According to ωB97X-D3(BJ), gaseous Te(NH2)(OtBu)⁻ (doublet, anion of: amido(tert-butoxo)tellurium) has an internuclear separation R(Te–N) of 2.158 angstrom, an internuclear separation R(Te–O) of 2.226 angstrom and a N–Te–O angle of 158 °.